First-principles data

clean Ir(111), ordered monolayer of the phosphonic acid C6H7O3P (R-PO(OH)2 → RPO3H* + ½ H2, R = phenyl), 5.24 molecules per nm², 2 per cell / BEEF-vdW on rev-vdW-DF2 geometries (remark: this kind of calculation missed its lab check; such changes were mostly too negative) / change in work function on coating: -3.00 eV
clean Ni(111), ordered monolayer of the alcohol C4H10O (R-OH → RO* + ½ H2, R = butyl), 4.81 molecules per nm², 1 per cell / optB88-vdW on rev-vdW-DF2 geometries (remark: this kind of calculation missed its lab check; such changes were mostly too negative; noisy by about 0.05 eV) / change in work function on coating: -2.18 eV
clean α-Al2O3(0001) surface, ordered monolayer of the phosphonic acid C11H26NO3P (R-PO(OH)2 → RPO3H* + H*, R = 11-aminoundecyl, H* on a surface anion), 5.11 molecules per nm², 1 per cell / optB88-vdW on rev-vdW-DF2 geometries (remark: this kind of calculation missed its lab check; such changes were mostly too negative; protons moved, so the layer isn't quite the equation's product; includes a rearrangement of the surface) / change in work function on coating (the step in the vacuum level, with no band bending): -0.32 eV
clean monoclinic ZrO2(-111), ordered monolayer of the carboxylic acid C12H24O2 (R-COOH → RCOO* + H*, R = undecyl, H* on a surface anion), 2.25 molecules per nm², 1 per cell / rev-vdW-DF2 (remark: this kind of calculation missed its lab check; such changes were mostly too negative) / change in work function on coating (the step in the vacuum level, with no band bending): -1.15 eV
clean Cu(110), ordered monolayer of the carboxylic acid C13H26O2 (R-COOH → RCOO* + ½ H2, R = dodecyl), 4.46 molecules per nm², 2 per cell / BEEF-vdW on rev-vdW-DF2 geometries (remark: this kind of calculation missed its lab check; such changes were mostly too negative; a thicker slab binds a little more weakly) / change in work function on coating: -0.30 eV
bare Rh(111), ordered monolayer of the phosphonic acid C6H2F5O3P (R-PO(OH)2 → RPO3H* + ½ H2, R = pentafluorophenyl), 4.02 molecules per nm², 2 per cell / rev-vdW-DF2 (remark: this kind of calculation missed its lab check; such changes were mostly too negative) / change in work function on coating: -0.41 eV
bare Au(111), ordered monolayer of the phosphonic acid C6H7O3P (R-PO(OH)2 → RPO3* + H2, R = phenyl), 4.58 molecules per nm², 2 per cell / BEEF-vdW on rev-vdW-DF2 geometries (remark: this kind of calculation missed its lab check; such changes were mostly too negative; without the herringbone reconstruction) / change in work function on coating: 0.08 eV
unmodified ZrN (100) surface, ordered monolayer of the amine C18H39N (R-NH2 → RNH2*, R = octadecyl), 3.82 molecules per nm², 2 per cell / rev-vdW-DF2 (remark: this kind of calculation missed its lab check; such changes were mostly too negative; its size may be too small, as electrons can leak through the layer) / change in work function on coating: -1.15 eV
clean Ag(111), ordered monolayer of the thiol C7H8S (R-SH → RS* + ½ H2, R = benzyl), 4.63 molecules per nm², 2 per cell / r²SCAN+rVV10 on rev-vdW-DF2 geometries (remark: this kind of calculation missed its lab check; without the metal adatoms that real thiolates bind; such changes were mostly too negative) / change in work function on coating: -0.58 eV
Si(111), with one OH on each top Si atom, ordered monolayer of the aminosilane C22H49NSi (O-H* + R-SiMe2(NMe2) → O-SiMe2R* + HNMe2, R = octadecyl), 2.23 molecules per nm², 2 per cell / rev-vdW-DF2 (remark: this kind of calculation missed its lab check; such changes were mostly too negative) / change in work function on coating (the step in the vacuum level, with no band bending): -0.31 eV
4H-SiC(0001) slab whose top Si atoms each carry one OH, ordered monolayer of the silanetriol C4H12O3Si (O-H* + R-Si(OH)3 → O-Si(OH)2R* + H2O, R = butyl), 3.49 molecules per nm², 2 per cell / BEEF-vdW on rev-vdW-DF2 geometries (remark: this kind of calculation missed its lab check; on the hexagonally stacked one of this polytype's two terraces; such changes were mostly too negative; the silanes aren't cross-linked; the uncoated slab has two close forms, which differ in work function) / change in work function on coating (the step in the vacuum level, with no band bending): -0.09 eV
clean Al(111), ordered monolayer of the thiol C2H6S (R-SH → RS* + ½ H2, R = ethyl), 4.84 molecules per nm², 1 per cell / optB88-vdW on rev-vdW-DF2 geometries (remark: this kind of calculation missed its lab check; such changes were mostly too negative; noisy by about 0.05 eV; a thicker slab binds a little more weakly) / change in work function on coating: -0.88 eV
rutile GeO2, clean (110) surface, ordered monolayer of the alcohol C10H5F17O (R-OH → RO* + H*, R = 1H,1H,2H,2H-perfluorodecyl, H* on a surface anion), 2.24 molecules per nm², 2 per cell / BEEF-vdW on rev-vdW-DF2 geometries (remark: this kind of calculation missed its lab check; sensitive to the slab's thickness; such changes were mostly too negative) / change in work function on coating (the step in the vacuum level, with no band bending): -0.62 eV
clean Co(0001), ordered monolayer of the alcohol C10H5F17O (R-OH → RO* + ½ H2, R = 1H,1H,2H,2H-perfluorodecyl), 3.81 molecules per nm², 2 per cell / optB88-vdW on rev-vdW-DF2 geometries (remark: this kind of calculation missed its lab check; such changes were mostly too negative; noisy by about 0.05 eV) / change in work function on coating: 0.34 eV
clean wurtzite ZnO(10-10), ordered monolayer of the thiol C12H23F3S (R-SH → RS* + H*, R = 12,12,12-trifluorododecyl, H* on a surface anion), 2.98 molecules per nm², 1 per cell / optB88-vdW on rev-vdW-DF2 geometries (remark: this kind of calculation missed its lab check; such changes were mostly too negative) / change in work function on coating (the step in the vacuum level, with no band bending): -0.56 eV
unmodified GaN (10-10) surface, ordered monolayer of the carboxylic acid C7H6O2 (R-COOH → RCOO* + H*, R = phenyl, H* on a surface anion), 3.04 molecules per nm², 1 per cell / rev-vdW-DF2 (remark: this kind of calculation missed its lab check; such changes were mostly too negative) / change in work function on coating (the step in the vacuum level, with no band bending): -1.42 eV
Ge(111) with a full monolayer of atomic H in atop positions, ordered monolayer of the alkene C8H8 (Ge-H* + R-CH=CH2 → Ge-CH2CH2R*, R = phenyl), 4.81 molecules per nm², 2 per cell / BEEF-vdW on rev-vdW-DF2 geometries (remark: this kind of calculation missed its lab check; such changes were mostly too negative) / change in work function on coating (the step in the vacuum level, with no band bending): -0.68 eV
clean h-La2O3(0001) surface, ordered monolayer of the carboxylic acid C13H26O2 (R-COOH → RCOO* + H*, R = dodecyl, H* on a surface anion), 3.74 molecules per nm², 2 per cell / r²SCAN+rVV10 on rev-vdW-DF2 geometries (remark: this kind of calculation missed its lab check; such changes were mostly too negative; includes a rearrangement of the surface) / change in work function on coating (the step in the vacuum level, with no band bending): -0.94 eV
bare β-Ga2O3(010), ordered monolayer of the thiol C12H26S (R-SH → RS* + H*, R = dodecyl, H* on a surface anion), 2.91 molecules per nm², 2 per cell / rev-vdW-DF2 (remark: this kind of calculation missed its lab check; such changes were mostly too negative) / change in work function on coating (the step in the vacuum level, with no band bending): -1.26 eV
bare anatase TiO2(101), ordered monolayer of the phosphonic acid C11H26NO3P (R-PO(OH)2 → RPO3H* + H*, R = 11-aminoundecyl, H* on a surface anion), 5.17 molecules per nm², 2 per cell / BEEF-vdW on rev-vdW-DF2 geometries (remark: this kind of calculation missed its lab check; such changes were mostly too negative; protons moved, so the layer isn't quite the equation's product) / change in work function on coating (the step in the vacuum level, with no band bending): -1.76 eV
bare Pd(111), ordered monolayer of the carboxylic acid C7H6O2 (R-COOH → RCOO* + ½ H2, R = phenyl), 3.81 molecules per nm², 2 per cell / BEEF-vdW on rev-vdW-DF2 geometries (remark: this kind of calculation missed its lab check; r2SCAN+rVV10's magnetism here may be an artefact; such changes were mostly too negative) / change in work function on coating: -1.23 eV
unmodified MgO (100) surface, ordered monolayer of the sulfonic acid C8H18O3S (R-SO3H → RSO3* + H*, R = octyl, H* on a surface anion), 4.55 molecules per nm², 2 per cell / rev-vdW-DF2 (remark: this kind of calculation missed its lab check; such changes were mostly too negative) / change in work function on coating (the step in the vacuum level, with no band bending): 1.30 eV
bare CoSi2(111), ending in a Si-Co-Si trilayer, ordered monolayer of the carboxylic acid C9H18O2 (R-COOH → RCOO* + ½ H2, R = octyl), 5.47 molecules per nm², 2 per cell / BEEF-vdW on rev-vdW-DF2 geometries (remark: this kind of calculation missed its lab check; such changes were mostly too negative; includes a rearrangement of the surface) / change in work function on coating: -3.01 eV
bare Nb(110), ordered monolayer of the carboxylic acid C13H26O2 (R-COOH → RCOO* + ½ H2, R = dodecyl), 3.72 molecules per nm², 2 per cell / optB88-vdW on rev-vdW-DF2 geometries (remark: this kind of calculation missed its lab check; such changes were mostly too negative; noisy by about 0.05 eV; a carboxylate has bent over, and binds through its carbon too) / change in work function on coating: -0.97 eV